Simulation summary

At the LAK on r2SCAN geometries level, a Zn atom (neighbours O at 1.94, 2.01 and 2.03 Å; H at 1.77 Å; nearest metal Zn at 3.10 Å; 1.77 Å from the defect) at an O vacancy holding one H (charge 0; as H on metal; the missing O was bonded to 1 Ga and 3 Zn; nearest metals Zn at 1.7 Å, Zn at 1.9 Å, Ga at 2.1 Å, Zn at 2.2 Å and In at 3.4 Å) in InGaZnO₄ (amorphous) (remark: a learned potential made the glass; it may ionize in a larger cell; this form is never the stable one in HSE06) shows an integrated s spin density within the atom's PAW sphere of 0.006 electrons, a spin-up minus spin-down p occupancy of the atom's PAW sphere of 0.009 electrons and an on-site d spin population (PAW sphere) of 0.009 electrons.